Calculated properties

Sn-doped Si₃Ge (P-4m2, 2.08% of Si sites substituted, 7.5×10²⁰ cm⁻³), ordered alloy, periodic array of neutral dopants, site beside 2 Si and 2 Ge, at the undoped r2SCAN lattice, a competing form, moved to the site beside 4 Si, site symmetry -42m | r2SCAN (remark: not checked against measurements) | energy relative to the preferred form with site symmetry mm2 0.09 eV | mean nearest-neighbor distance of Sn 2.534 Å | displacement of Sn from the lattice site 0.00 Å
Al-doped Si₃Ge (P-4m2, 1.04% of Si sites substituted, 3.8×10²⁰ cm⁻³), ordered alloy, periodic array of neutral dopants, site beside 2 Si and 2 Ge, at the undoped r2SCAN lattice, a competing form, moved to the site beside 4 Si, site symmetry -42m | r2SCAN (remark: not checked against measurements) | energy relative to the preferred form with site symmetry mm2 0.18 eV | mean nearest-neighbor distance of Al 2.415 Å | displacement of Al from the lattice site 0.00 Å